Simulation summary

formula & space group & case & theory & remark & result & measured \\
\hline
a-InGaZnO4 & - & O atom (bonded to 2 In and 2 Zn; 3.13 Å from the defect) at an O vacancy holding one H (charge +1; as H on metal; the missing O was bonded to 2 In and 2 Zn; nearest metals Zn at 1.9 Å, In at 2.0 Å, In at 2.4 Å, Zn at 2.5 Å and Zn at 3.8 Å) & LAK on r2SCAN geometries & such values missed their lab check; a learned potential made the glass & nuclear quadrupole coupling constant C_Q of ¹⁷O -3.15 MHz & - \\
Cl atom elimination from CClBr3 upon gas-phase electron capture to leave the CBr3⁻ anion & - & - & r2SCAN-D4//ωB97X-D3(BJ) & not checked against measurements & 0 K thermochemical limit for the reaction 0.46 eV & - \\
aqueous-phase scission of the aluminum–antimony bond in Al(OH)2(H2O)-SbH2 (a molecular model for AlSb) by HBr & - & 3 more waters included explicitly, 1 mol dm⁻³ etchant with its components already associated, metal first takes up the new ligand & r2SCAN-D4/SMD//B3LYP-D4 & this method missed its lab check; includes the metal's uptake of water; the metal may hold too few waters & Gibbs free energy of the product complex relative to the separated reactants at 25 °C -77.2 kJ/mol & - \\
rhombohedral BaTiO3 & - & - & G0W0@PBEsol on r2SCAN+rVV10 geometries & not checked against measurements & calculated bandgap 4.30 eV & BaTiO3 (perovskite, P4mm): band gap = 3.3 eV (approximate) \\
amorphous SiO2 with 4.1 OH per nm² & - & reaction [C2H3O2]* + Ru(C6H6)(chd) → [C2H3O2]Ru(C6H6)* + chd (Ru(C6H6)(chd) = (benzene)(1,3-cyclohexadiene)ruthenium) at a full inhibitor layer of acetic acid (bound by AcOH + OH* → C2H3O2* + H2O; 3.4 per nm²), 1.45 nm² cell, gas at 10 Pa & transition-state theory on optB88-vdW//r2SCAN+rVV10 & not checked against measurements; from a constrained structure, not a true saddle; one patch of a glass that a learned potential made; the products lie above the transition state; the slab has a lower form; with estimated vibrations & common logarithm of the net per-site reaction rate in s⁻¹ at 150 °C, competition from other reactions ignored -25.0; common logarithm of the net per-site reaction rate in s⁻¹ at 250 °C, competition from other reactions ignored -20.6; common logarithm of the net per-site reaction rate in s⁻¹ at 350 °C, competition from other reactions ignored -17.5 & - \\
the reaction H2* + F* → HF* + H* on W(110) & - & - & rev-vdW-DF2 & not checked against measurements & reaction energy with each species adsorbed separately 0.59 eV & - \\
polar orthorhombic ZrO2 (space group 29) with cation-site La at 6.25% and compensating O vacancies on 1.56% of the O sublattice & - & (001) film, +3% biaxial strain, Zr30La2O63 SQS cell, single domain, axis 1 = long axis, axis 3 ∥ P (fluorite reference) & LDA & not checked against measurements & effective piezoelectric coefficient d33,f of a clamped film along the film normal -8.49 pm/V & - \\
an extra W atom in amorphous Pd78Cu6Si16 & - & relaxed from the largest voids, mean over sites & RPBE on r2SCAN geometries & the same calculation in r2SCAN missed its lab check; a learned potential made the glass; single hops understate the barrier to diffusion & activation energy of the lowest-barrier elementary jump 0.85 eV & - \\
NH2/NH-terminated amorphous Si3N4 (4.3 NH2/nm², 4.3 NH/nm²) & - & reaction N-H* + Mo(NMe2)4 → N-Mo(NMe2)3* + HNMe2 (Mo(NMe2)4 = tetrakis(dimethylamido)molybdenum), lateral cell area: 1.16 nm² & r2SCAN+rVV10 & one patch of a glass that a learned potential made; the slab has a lower form & q_B(reacting H, TS) from Bader charge analysis 0.48 e; q_B(reacting Mo, TS) from Bader charge analysis 1.88 e & - \\
the gas-phase abstraction ScCl3 + SiH3 → ScCl2 + SiH3Cl & - & - & transition-state theory with Eckart tunneling on PW6B95-D3(BJ)//ωB97X-D3(BJ) & not checked against measurements; in ωB97M-V at 300 °C it's limited by the products' separation, so only an upper bound; overstated, as the saddle lies below the reactants & log₁₀ of the second-order rate constant (cm³ molecule⁻¹ s⁻¹) in the infinite-pressure limit at 100 °C -15.7; log₁₀ of the second-order rate constant (cm³ molecule⁻¹ s⁻¹) in the infinite-pressure limit at 200 °C -14.5; log₁₀ of the second-order rate constant (cm³ molecule⁻¹ s⁻¹) in the infinite-pressure limit at 300 °C -13.7; log₁₀ of the second-order rate constant (cm³ molecule⁻¹ s⁻¹) in the infinite-pressure limit at 400 °C -13.1 & - \\
ScAl7N8 & Cm & W on Al's site, an ordered alloy, on the 2a site with 4 N neighbours at a mean 1.91 Å & HSE06 & - & distance between W and its nearest neighbor N in the 0 charge state 2.00 angstrom; W displacement from the ideal lattice site, charge state 0 0.27 angstrom; distance between W and its nearest neighbor N in the -1 charge state 1.93 angstrom; W displacement from the ideal lattice site, charge state -1 0.34 angstrom; distance between W and its nearest neighbor N in the -2 charge state 2.04 angstrom; W displacement from the ideal lattice site, charge state -2 0.32 angstrom & - \\
H-terminated Si(111) (initially one H per surface Si) with 2.6 H atoms per nm² replaced by Cl & - & recoil ejection of Cl from the surface, one trajectory with 4.929 eV imparted along the outward normal to the topmost atom, Cl, held to the surface by 1 Cl-Si bond, 1.15 nm² surface cell at 0 K & r2SCAN molecular dynamics & - & displacement of Cl along the outward surface normal after 10.27 fs 0.51 angstrom; displacement of Cl along the outward surface normal after 22.81 fs 1.04 angstrom; displacement of Cl along the outward surface normal after 38.21 fs 1.55 angstrom; displacement of Cl along the outward surface normal after 55.81 fs 2.01 angstrom; displacement of Cl along the outward surface normal after 80.01 fs 2.51 angstrom & - \\